DFT results

| formula | symmetry | system | method | result |
|---|---|---|---|---|
| InGa$_7$As$_8$ | No. 160 | fixed InGa$_7$P$_8$ cell | DFT-HSE06 | calculated smallest direct gap 1.567 eV |
| CdAlSbSe | No. 160 | -1% (0001) biaxial strain | CAM-B3LYP | calculated smallest direct gap 3.667 eV; energy relative to the unstrained cell 2.096 meV/atom; mean in-plane stress, positive in tension -1.174 GPa |